Ba2YFe3O8 (P4/mmm) by r2SCAN+U -> mean Bader charge (Ba) 1.56 e, mean Bader charge (Y) 2.26 e, mean Bader charge (Fe) 1.81 e, mean Bader charge (O) -1.35 e
AuIn2Se4 (I-4) by r2SCAN+rVV10 -> plasma frequency 2.32 eV, rms Fermi velocity 2.71 ×10⁵ m/s, resistivity times mean free path 26.2 ×10⁻¹⁶ Ω m², lowest plasma frequency 2.31 eV, highest plasma frequency 2.35 eV, resistivity times mean free path along best axis 24.8 ×10⁻¹⁶ Ω m²